Computed values

compound & case & functional & remark & lowest-energy charge state over the entire Si0.5Ge0.5 bandgap [e] \\
\hline
a Ge dangling bond (backed by two Si and one Ge) with added Cl near the interface of SiO2 on relaxed Si0.5Ge0.5(001) & 1.4 Å into the Si0.5Ge0.5 from interface 1 & HISS & one site in one model; shallow levels aren't counted; a lower structure may be missing & 0.00 \\